LiO3 (Imm2) (+2.4% shear strain between [010] and [100]) was studied in GGA-PBEsol, where its density of states within about 0.2 eV of the Fermi level equals 0.189 states/eV per atom, its mean Fermi velocity equals 3.521 10⁵ m/s, its energy relative to the unstrained cell equals 0.511 meV/atom and its shear stress equals 0.731 GPa.

C4Cl3CoO4Ge (R3, no. 146) was studied in r2SCAN+rVV10+SOC, where its volume equals 18.7 Å³ per atom.

Experimentally, TiC (Fm-3m) has a Poisson's ratio of 0.191. TiC (P-6m2) was studied in MACE-MPA-0 (machine-learned potential) (remark: doubtful: the cell is unstable against strain in DFT), where its elastic constant C44 equals 5.85 GPa and its Poisson's ratio (Hill average) equals 0.429.

Within HSEsol, Sc2OsNi (P4/mmm, no. 123) is found to have a mean Fermi velocity of 5.864 10⁵ m/s, a shear modulus (Hill average) of 75.94 GPa, a Young's modulus (Hill average) of 194.5 GPa, an elastic constant C11 of 285.2 GPa, an elastic constant C12 of 85.28 GPa and an elastic constant C13 of 82.52 GPa.